## rocksalt magnesium monoxide, Mg vacancy (V$_{Mg}$), charge +2, spin 2, about D4h symmetry, nucleus: Mg with 6 O at 2.07 to 2.14 Å, 2.14 Å from the atom with the most spin, mean of 8 alike
PBEsol on HSE06 geometries results
remark: HSE06, which gave the structure, may spread the hole too far; not a gapped ground state in this method
²⁵Mg quadrupolar coupling constant C$_{Q}$: 0.81 MHz
net spin within the atom's Voronoi cell: -0.005 electrons